First-principles data

Task: estimate the PBEsol result for the (110) surface of Sc5MnCu4 (space group P4/mmm) (9.0 Å film).
Answer: magnetic moment 0.2 μB/atom

Q: What does optB86b-vdW give for Ag on the W site (Ag_W) (5-fold site) in alpha-La2W2O9 (1 out of 4)?
A: The net spin moment of the cell is 1 μB and the largest spin moment on one atom is 0.525 μB.